Computed values

With r2SCAN+D3(BJ), we obtain for monoclinic ZrWSnS6 (Cm) (remark: doubtful) an average DOS within approximately ±0.2 eV of the Fermi level of 0.344 states/eV per atom. With DFT (r2SCAN), we obtain for hexagonal HgZn5 (P-62m) an average DOS within approximately ±0.2 eV of the Fermi level of 0.282 states/eV per atom. With DFT (r2SCAN), we obtain for Pt3Al (Pm-3m) (-0.8% biaxial strain in the (110) plane) an average DOS within approximately ±0.2 eV of the Fermi level of 0.641 states/eV per atom, a mean magnitude of the group velocity on the Fermi surface of 4.027 10⁵ m/s, a strain energy per atom of 2.510 meV/atom and an avg. in-plane stress (+ = tension) of -3.431 GPa. With WC, we obtain for In4NPBi2 (P3m1) (at 2 GPa) (remark: doubtful) an average DOS within approximately ±0.2 eV of the Fermi level of 0.443 states/eV per atom.